Crystal & Space group & Case & Method & n$_{BSE}$(589 nm) & experimental value \\
\hline
coesite (SiO$_2$) & - & - & G0W0+BSE & 1.601 & refractive index = 1.52 (moganite, at 589 nm, mean index) \\
orthorhombic InTaO$_4$ & #63 & -2.4% (001) biaxial strain, out-of-plane dimension fixed & HSE06+BSE & 1.974 & - \\